DFT results

Sn at the Σ3 (110) twist grain boundary in bcc Mo, substituting on the most compressed Mo site, one solute atom per 0.84 nm² | r2SCAN (remark: this method missed its lab check) | energy change on moving the solute from a substitutional site in bulk Mo to the segregation site: 0.12 eV